DFT results

- La₆SnPbO₄ in Cmmm: LDA (remark: doubtful: it includes the strain energy of another functional's geometry) formation energy referenced to the I4/mmm phases of La₃SnO₂ and La₃PbO₂ 0.077 meV/atom